Computed values

According to DFT (r2SCAN), rhombohedral Hf<sub>2</sub>Rh<sub>3</sub>In<sub>2</sub> (No. 166) has a position of the reflectivity dip of 410 nm and a reflectivity at the dip of 40 %.